1. ordered In0.25Ga0.75P0.5Sb0.5 (P-4m2), neutral phosphorus-site vacancy (VP), 32 atoms per supercell, pure elements as reference: TM (remark: doubtful: it includes the strain energy of another functional's geometry) E_f 2.49 eV
2. Cd6SSe4Te (Cm), neutral Cd vacancy (site 5 of 6), 36-atom cell, from the pure elements: r2SCAN E_f 3.63 eV
3. Hf4ZnInC2 (P-6m2), neutral Hf vacancy (site 2 of 2), 32-atom cell, from the pure elements: r2SCAN E_f 4.81 eV
4. SrPd4Si2 (P4_2/mnm), neutral palladium interstitial (Pd_{i}), 28 atoms per supercell, pure elements as reference: r2SCAN E_f 2.32 eV
5. In5N2PAs2 (Cm), neutral arsenic-site vacancy (VAs) (site 1 of 2), 30 atoms per supercell, pure elements as reference: PBEsol E_f 0.73 eV
6. Ga3Al3P4As2 (P-4m2), neutral Al vacancy (next to 4 P), 24-atom cell, from the pure elements: mBEEF (remark: doubtful: it includes the strain energy of another functional's geometry) E_f 5.60 eV
7. AuAl7 (Fm-3m), neutral interstitial carbon (C_{i}), supercell of 64 atoms, under gold-rich conditions: PET-OMat-S (machine-learned potential) E_f 0.88 eV
8. ordered InP0.625Sb0.375 (Cm), neutral interstitial lithium (Li_{i}), 32 atoms per supercell, pure elements as reference: r2SCAN (remark: doubtful) E_f -0.22 eV
9. Sc5Co2Te (Fmmm), neutral scandium antisite on the cobalt site (ScCo), 32 atoms per supercell, pure elements as reference: PBEsol E_f 2.24 eV
10. ordered W0.8Mo0.2S2 (R3m), neutral sulfur-site vacancy (VS) (site 6 of 10), 45 atoms per supercell, pure elements as reference: HSE06+D3(BJ) (remark: doubtful: it includes the strain energy of another functional's geometry) E_f 3.78 eV
11. CaNi3Si2 (P6/mmm), neutral silicon-site vacancy (VSi), 36 atoms per supercell, pure elements as reference: PBEsol E_f 2.25 eV
12. Sc2IrCrO8 (Cmmm), neutral O vacancy (next to 1 Ir and 2 Sc), 24-atom cell, from the pure elements: mBEEF (remark: doubtful: it includes the strain energy of another functional's geometry) E_f 3.13 eV
13. W2Ir9Pd (P4/mmm), neutral iridium antisite on the tungsten site (IrW), 48 atoms per supercell, pure elements as reference: r²SCAN+SOC (remark: doubtful: it includes the strain energy of another functional's geometry) E_f 1.75 eV
14. Mg2NbRh4In (P4/mmm), neutral indium antisite on the niobium site (InNb), 32 atoms per supercell, pure elements as reference: MACE-MPA-0 (machine-learned potential) E_f -0.15 eV
15. TaMo3Se7Te (Cm), neutral selenium-site vacancy (VSe) (site 3 of 7), 24 atoms per supercell, pure elements as reference: rev-vdW-DF2 (remark: doubtful: it includes the strain energy of another functional's geometry) E_f 2.90 eV
16. SrRh6GeAs3 (P-6m2), neutral Rh vacancy (11-fold site), 33-atom cell, from the pure elements: HSE06 (remark: doubtful: it includes the strain energy of another functional's geometry) E_f 1.76 eV
17. MgCd2HgTe4 (I-42m), neutral Cd interstitial, 40-atom cell, from the pure elements: HSE06 E_f 2.05 eV
18. Pb3SnSSe3 (Pmm2), neutral selenium-site vacancy (VSe) (site 3 of 3), 32 atoms per supercell, pure elements as reference: MS2 (remark: doubtful: it includes the strain energy of another functional's geometry) E_f 2.16 eV
19. ZnAl (P4/nmm), neutral aluminum-site vacancy (VAl), supercell of 32 atoms, under zinc-rich conditions: PBEsol E_f 0.65 eV
20. BaMg4In8 (C2/m), neutral indium-site vacancy (VIn) (site 1 of 4), 26 atoms per supercell, pure elements as reference: r2SCAN E_f 0.83 eV
21. ordered Hf0.875Ti0.125C (P4/mmm), neutral hafnium-site vacancy (VHf) (site 4 of 4), 32 atoms per supercell, pure elements as reference: r²SCAN+D3(BJ)-ATM E_f 9.75 eV
22. CsMnVCl6 (P312), neutral O interstitial, 27-atom cell, from the pure elements: PBEsol E_f 2.34 eV
23. Sr2CuZn2Sb3 (P6_3/mmc), neutral copper antisite on the zinc site (CuZn), 48 atoms per supercell, pure elements as reference: PBEsol (remark: doubtful) E_f 0.42 eV
24. Ti4RuCoCu2 (P4mm), neutral titanium antisite on the ruthenium site (TiRu), 32 atoms per supercell, pure elements as reference: r2SCAN (remark: doubtful) E_f 0.18 eV